Q: What does DFT-r2SCAN give for tetragonal BTON in P4mm, #99?
A: The ΔH_f is -2.6 eV atom⁻¹.

Q: What does DFT-r2SCAN give for tetragonal Na2AuO2 in I4/mmm, #139?
A: The ΔH_f is -1.1 eV atom⁻¹.

Q: What does r²SCAN+U give for monoclinic Am2TiVO6 in C2/m, #12?
A: The ΔH_f is -3.2 eV atom⁻¹.

Task: estimate the DFT-r2SCAN result for tetragonal Nb2IrAu in P4/mmm, #123.
Answer: ΔH_f -0.4 eV atom⁻¹

Q: What does DFT-r2SCAN give for Tl2AgRhF6 in Fm-3m?
A: The ΔH_f is -1.8 eV atom⁻¹.

Q: What does DFT-r2SCAN give for tetragonal FeGeOTe in P4/nmm, #129?
A: The ΔH_f is -0.5 eV atom⁻¹.

Q: What does r²SCAN+rVV10 give for monoclinic Tl3PaSn2S6 in C2/m, #12?
A: The ΔH_f is -0.9 eV atom⁻¹.

Task: estimate the r²SCAN+U result for triclinic CsV2MoO8 in P-1, #2.
Answer: ΔH_f -2.3 eV atom⁻¹

Task: estimate the DFT-r2SCAN result for monoclinic Ce2MnCoSb2O2 in Pm, #6.
Answer: ΔH_f -1.9 eV atom⁻¹

Q: What does DFT-r2SCAN give for BaIn2Ge2 in P-3m1?
A: The ΔH_f is -0.4 eV atom⁻¹.

Task: estimate the r²SCAN+rVV10 result for hexagonal ordered Cs0.5Rb0.5YS2 in P-6m2, #187.
Answer: ΔH_f -2.2 eV atom⁻¹

Task: estimate the DFT-r2SCAN result for orthorhombic SrLaON in Pbcm, #57.
Answer: ΔH_f -2.2 eV atom⁻¹

Q: What does DFT-r2SCAN give for orthorhombic Mg2CoRhAs2 in Ibam, #72?
A: The ΔH_f is -0.5 eV atom⁻¹.

Q: What does DFT-r2SCAN give for cubic ScMgPdAl in F-43m, #216?
A: The ΔH_f is -0.6 eV atom⁻¹.

Task: estimate the r²SCAN+U result for Rb2AgFeF6 in Fm-3m.
Answer: ΔH_f -2.6 eV atom⁻¹

Task: estimate the DFT-r2SCAN result for Sc6Ni7Al16 in Fm-3m.
Answer: ΔH_f -0.6 eV atom⁻¹

Task: estimate the r²SCAN+rVV10 result for orthorhombic YScTe2 in Imm2, #44.
Answer: ΔH_f -1.4 eV atom⁻¹

Task: estimate the DFT-r2SCAN result for orthorhombic CrMnAs2 in Pmma, #51.
Answer: ΔH_f -0.4 eV atom⁻¹

Q: What does r²SCAN+U give for K2UBr5 in Pnma?
A: The ΔH_f is -1.9 eV atom⁻¹.

Task: estimate the r²SCAN+rVV10 result for orthorhombic Ba2SnBiSb in Pmmn, #59.
Answer: ΔH_f -0.9 eV atom⁻¹

Task: estimate the r²SCAN+rVV10 result for orthorhombic Ba2ZnBi2 in Cmc21, #36.
Answer: ΔH_f -0.9 eV atom⁻¹

Q: What does DFT-r2SCAN give for cubic Rb4LiZn3F12 in Im-3m, #229?
A: The ΔH_f is -2.8 eV atom⁻¹.

Q: What does DFT-r2SCAN give for orthorhombic LaRuSn in Pnma, #62?
A: The ΔH_f is -0.6 eV atom⁻¹.

Task: estimate the r²SCAN+rVV10 result for rhombohedral NaTlSr2Cl6 in R3, #146.
Answer: ΔH_f -2.4 eV atom⁻¹